DFT results

Crystal  Space group  System  Functional  vt (polycrystal) [km s⁻¹]  ΘD (elastic) [K]
YS2  P21/c  -  r²SCAN  3.372  409.9
monoclinic AgAu2Pd4  C2/m, #12  -  EAM (force field)  1.666  224.5
orthorhombic O6Ru2V  Cmmm, #65  -  PBEsol  3.990  618.0
tetragonal ORbS2V2  P4/mmm, #123  same cell size and shape as CsV2S2O  PBEsol  2.959  368.2